Compound	Space group	Case	Functional	Remark	Result
tetragonal silver tin antimonide (Ag₅SnSb)	P4/mmm, No. 123	on the lattice of Pt5SnSb	optPBE-vdW	-	electronic density of states near the Fermi level (within about 0.2 eV) 0.311 states/eV per atom
monoclinic Ir-Ni-Cu compound IrNiCu₂	C2/m, No. 12	-1% biaxial strain in the (100) plane	r2SCAN+rVV10	-	electronic density of states near the Fermi level (within about 0.2 eV) 0.853 states/eV per atom; ⟨vF⟩ 3.186 10⁵ m/s
orthorhombic Au-Pd-In compound AuPd₄In	Cmmm, No. 65	-	hybrid DFT (HSE06)	doubtful: it relaxed to a cell whose proportions differ from the given one's by over 8%	electronic density of states near the Fermi level (within about 0.2 eV) 0.224 states/eV per atom; VRH shear modulus G 37.08 GPa; VRH Young's modulus 102.8 GPa; VRH Poisson's ratio 0.387; polycrystalline longitudinal sound velocity 3.986 km/s; transverse sound velocity vt of the polycrystalline aggregate 1.713 km/s
monoclinic AuSbSe	C2/m, No. 12	-	hybrid DFT (HSE06)	-	electronic density of states near the Fermi level (within about 0.2 eV) 0.151 states/eV per atom
tetragonal NpOSe	P4/nmm, No. 129	-	TASK	doubtful	electronic density of states near the Fermi level (within about 0.2 eV) 0.902 states/eV per atom; DOS spin polarization near EF 99.01 %
tetragonal La-Ru-Ga compound LaRuGa₃	I4mm, No. 107	-	DFT (r2SCAN)	-	electronic density of states near the Fermi level (within about 0.2 eV) 0.554 states/eV per atom
orthorhombic Si₂C₃	Imma, No. 74	+0.8% biaxial strain in the (010) plane	r2SCAN+D3(BJ)	doubtful: the k-mesh, or the interpolation on it, may be too coarse	electronic density of states near the Fermi level (within about 0.2 eV) 0.201 states/eV per atom
trigonal InAl₃N₂P₂	P3m1, No. 156	-	DFT-PBEsol	-	electronic density of states near the Fermi level (within about 0.2 eV) 0.086 states/eV per atom